intermediate in the aqueous cleavage of the B-O bond of B(OH)2-OSi(OH)3 (a cluster model of borosilicate glass) by H3PO4, 3 further explicit waters, etchant at 1 mol/L, associative path; at this point: adduct / B3LYP-D4/C-PCM / internuclear distance of the scissile B–O bond to the leaving group: 1.450 Å
second transition state in the aqueous cleavage of the B-O bond of B(OH)2-OSi(OH)3 (a cluster model of borosilicate glass) by H3PO4 with H3O⁺, 3 further explicit waters, etchant at 1 mol/L, its parts already together, associative path; at this point: H transfer / B3LYP-D4/C-PCM / internuclear distance of the scissile B–O bond to the leaving group: 1.526 Å / imag. freq. (abs. value): 658 1/cm
gaseous BOI, name: iodooxoboron / ωB97X-D3(BJ) / distance between B and O: 1.203 Å / distance between B and I: 2.045 Å / iodine–boron–oxygen angle: 180 degrees
second transition state in the aqueous cleavage of the B-O bond of BF2-OSi(OH)3 (a cluster model of borosilicate glass) by HF with H3O⁺, 3 further explicit waters, etchant at 1 mol/L, its parts already together, associative path; at this point: H transfer / B3LYP-D4/C-PCM / internuclear distance of the scissile B–O bond to the leaving group: 1.495 Å / imag. freq. (abs. value): 454 1/cm
first intermediate in the aqueous cleavage of the B-O bond of B(OH)2-OSi(OH)3 (a cluster model of borosilicate glass) by water (helped by H2SO4), 3 further explicit waters, etchant at 1 mol/L, its parts already together, associative path; at this point: adduct / B3LYP-D4/C-PCM / internuclear distance of the scissile B–O bond to the leaving group: 1.462 Å
intermediate in the aqueous cleavage of the B-O bond of [B(OH)F2-OSiH3]⁻ (a cluster model of borosilicate glass) by water (helped by H3PO4), 3 further explicit waters, etchant at 1 mol/L, dissociative path; at this point: with the bond broken and nothing in its place / B3LYP-D4/C-PCM / internuclear distance of the scissile B–O bond to the leaving group: 2.629 Å
the first transition state in the aqueous cleavage of the B-O bond of [B(OH)3-OSiH3]⁻ (a cluster model of borosilicate glass) by acid hydrolysis with H3O⁺, 3 further explicit waters, etchant at 1 mol/L, dissociative path; at this point: B-O breaks / B3LYP-D4/C-PCM / internuclear distance of the scissile B–O bond to the leaving group: 1.876 Å / imag. freq. (abs. value): 199 1/cm
TS2 structure for aqueous-phase B–O scission of B(OH)$_2$-OB(OH)$_2$ (a molecular model of B$_2$O$_3$) by the OH⁻ anion, 3 further explicit waters, etchant at 1 mol/L, associative path; at this point: B-O breaks / B3LYP-D4/C-PCM / internuclear distance of the scissile B–O bond to the leaving group: 2.185 Å / imag. freq. (abs. value): 174 1/cm
first transition state in the aqueous cleavage of the B-O bond of B(OH)2-OSi(OH)3 (a cluster model of borosilicate glass) by F⁻ with NH4⁺, 3 further explicit waters, etchant at 1 mol/L, its parts already together, associative path; at this point: B-F forms / B3LYP-D4/C-PCM / internuclear distance of the scissile B–O bond to the leaving group: 1.396 Å / imag. freq. (abs. value): 209 1/cm / B···F distance for the bond being formed: 2.065 Å / angle of the bond being formed to the leaving-group bond: 97 degrees
intermediate in the aqueous cleavage of the B-O bond of [B(OH)F2-OSiH3]⁻ (a cluster model of borosilicate glass) by F⁻, 3 further explicit waters, etchant at 1 mol/L, dissociative path; at this point: with the bond broken and nothing in its place / B3LYP-D4/C-PCM (remark: continuum solvation is poor at so high a charge) / internuclear distance of the scissile B–O bond to the leaving group: 4.156 Å
the second transition state in the aqueous cleavage of the B-O bond of B(OH)F-OSi(OH)3 (a cluster model of borosilicate glass) by H3PO4, 3 further explicit waters, etchant at 1 mol/L, associative path; at this point: 2 H transfers / B3LYP-D4/C-PCM / internuclear distance of the scissile B–O bond to the leaving group: 1.500 Å / imag. freq. (abs. value): 224 1/cm
transition state of the gas-phase ligand exchange Cu(dmap)2 + BH3 → CuH(dmap) + BH2OCH(CH2N(CH3)2)(CH3), doublet path, step 1 of 2; dmap: 1-dimethylamino-2-propoxide / ωB97X-D3(BJ) / r(B–O) for the bond made in the reaction: 1.52 Å / MBO of the B–O bond that forms in the reaction: 0.73
first transition state in the aqueous cleavage of the B-O bond of B(OH)2-OSi(OH)3 (a cluster model of borosilicate glass) by HF, 3 further explicit waters, etchant at 1 mol/L, associative path; at this point: B-F forms and H transfer / B3LYP-D4/C-PCM / internuclear distance of the scissile B–O bond to the leaving group: 1.394 Å / imag. freq. (abs. value): 355 1/cm / B···F distance for the bond being formed: 1.950 Å / angle of the bond being formed to the leaving-group bond: 99 degrees
transition state 1 of the B(OH)$_2$-OB(OH)$_2$ + OH⁻ reaction in water (B–O scission, cluster model of B$_2$O$_3$), 3 further explicit waters, etchant at 1 mol/L, associative path; at this point: B-O forms and H transfer / B3LYP-D4/C-PCM / internuclear distance of the scissile B–O bond to the leaving group: 1.411 Å / imag. freq. (abs. value): 254 1/cm / B···O distance for the bond being formed: 1.937 Å / angle of the bond being formed to the leaving-group bond: 100 degrees
the second transition state in the aqueous cleavage of the B-O bond of [BF(OH)2-OH]⁻ by HF, 3 further explicit waters, etchant at 1 mol/L, dissociative path; at this point: B-F forms / B3LYP-D4/C-PCM / internuclear distance of the scissile B–O bond to the leaving group: 3.695 Å / imag. freq. (abs. value): 136 1/cm / B···F distance for the bond being formed: 2.182 Å / angle of the bond being formed to the leaving-group bond: 43 degrees
fourth transition state in the aqueous cleavage of the B-O bond of B(OH)2-OB(OH)2 (a cluster model of B2O3) by water, 3 further explicit waters, in pure water, associative path; at this point: B-O breaks / B3LYP-D4/C-PCM / internuclear distance of the scissile B–O bond to the leaving group: 1.754 Å / imag. freq. (abs. value): 67 1/cm
aqueous [B(OH)3-OH]⁻, dash indicates the target bond, before onset of attack / B3LYP-D4/C-PCM / internuclear distance of the scissile B–O bond to the leaving group: 1.480 Å
third transition state in the aqueous cleavage of the B-O bond of B(OH)2-OSi(OH)3 (a cluster model of borosilicate glass) by HF, 3 further explicit waters, etchant at 1 mol/L, associative path; at this point: B-O breaks / B3LYP-D4/C-PCM / internuclear distance of the scissile B–O bond to the leaving group: 1.919 Å / imag. freq. (abs. value): 205 1/cm
second intermediate in the aqueous cleavage of the B-O bond of B(OH)F-OSi(OH)3 (a cluster model of borosilicate glass) by HF with H3O⁺, 3 further explicit waters, etchant at 1 mol/L, its parts already together, associative path; at this point: adduct / B3LYP-D4/C-PCM / internuclear distance of the scissile B–O bond to the leaving group: 1.543 Å
gaseous BOBr⁺, doublet, cation of: bromooxoboron / ωB97X-D3(BJ) / distance between B and O: 1.279 Å / distance between B and Br: 1.766 Å / bromine–boron–oxygen angle: 180 degrees
the second intermediate in the aqueous cleavage of the B-O bond of B(OH)2-OSi(OH)3 (a cluster model of borosilicate glass) by HCl, 3 further explicit waters, etchant at 1 mol/L, its parts already together, associative path; at this point: adduct / B3LYP-D4/C-PCM / internuclear distance of the scissile B–O bond to the leaving group: 1.538 Å / interatomic distance between B and Cl in the new bond: 1.962 Å / angle between the newly formed bond and the leaving-group bond: 104 degrees
gaseous BOI⁺, doublet, cation of: iodooxoboron / ωB97X-D3(BJ) / distance between B and O: 1.196 Å / distance between B and I: 2.076 Å / iodine–boron–oxygen angle: 180 degrees
intermediate in the aqueous cleavage of the B-O bond of [BF(OH)2-OH]⁻ by HF, 3 further explicit waters, etchant at 1 mol/L, dissociative path; at this point: with the bond broken and nothing in its place / B3LYP-D4/C-PCM / internuclear distance of the scissile B–O bond to the leaving group: 5.660 Å
second transition state in the aqueous cleavage of the B-O bond of B(OH)2-OSi(OH)3 (a cluster model of borosilicate glass) by water (helped by NH4⁺), 3 further explicit waters, etchant at 1 mol/L, associative path; at this point: H transfer / B3LYP-D4/C-PCM / internuclear distance of the scissile B–O bond to the leaving group: 1.479 Å / imag. freq. (abs. value): 476 1/cm
intermediate in the aqueous cleavage of the B-O bond of B(OH)2-OPO(OH)2 (a cluster model of borophosphosilicate glass) by HF2⁻, 3 further explicit waters, etchant at 1 mol/L, associative path; at this point: adduct / B3LYP-D4/C-PCM / internuclear distance of the scissile B–O bond to the leaving group: 1.489 Å / interatomic distance between B and F in the new bond: 1.430 Å / angle between the newly formed bond and the leaving-group bond: 109 degrees
intermediate of the gas-phase ligand exchange Ir(acac)(CO)2 + BH3 → IrH(CO)2 + BH2OC(CH3)(CHC(CH3)(O)), singlet, with both the old and the new bonds; acac: acetylacetonate / ωB97X-D3(BJ) / r(B–O) for the bond made in the reaction: 1.48 Å / MBO of the B–O bond that forms in the reaction: 0.78
first intermediate in the aqueous cleavage of the B-O bond of B(OH)2-OSi(OH)3 (a cluster model of borosilicate glass) by water (helped by H3PO4), 3 further explicit waters, etchant at 1 mol/L, associative path; at this point: adduct / B3LYP-D4/C-PCM / internuclear distance of the scissile B–O bond to the leaving group: 1.466 Å
gaseous B(OEt)2⁻, singlet, anion of: diethoxoboron / ωB97X-D3(BJ) / distance from central B to ligand O: 1.416 Å / θ(O–B–O): 105 degrees
gaseous B(OH)2 / PBE0-D3(BJ) / B-L bond length (L bound through O): 1.348 Å / IAO atomic charge at the B centre: 0.38 e / Q$_{Bader}$ of the central B: 1.62 e
the third transition state in the aqueous cleavage of the B-O bond of B(OH)2-OSi(OH)3 (a cluster model of borosilicate glass) by NH3, 3 further explicit waters, etchant at 1 mol/L, associative path; at this point: B-O breaks / B3LYP-D4/C-PCM / internuclear distance of the scissile B–O bond to the leaving group: 1.963 Å / imag. freq. (abs. value): 178 1/cm
first transition state in the aqueous cleavage of the B-O bond of [B(OH)3-OSiH3]⁻ (a cluster model of borosilicate glass) by OH⁻, 3 further explicit waters, etchant at 1 mol/L, dissociative path; at this point: B-O breaks / B3LYP-D4/C-PCM (remark: continuum solvation is poor at so high a charge) / internuclear distance of the scissile B–O bond to the leaving group: 2.055 Å / imag. freq. (abs. value): 259 1/cm
product complex of the gas-phase ligand exchange Ir(acac)(CO)2 + BCl3 → IrCl(CO)2 + BCl2OC(CH3)(CHC(CH3)(O)), singlet; acac: acetylacetonate / ωB97X-D3(BJ) / r(B–O) for the bond made in the reaction: 1.46 Å / MBO of the B–O bond that forms in the reaction: 2.01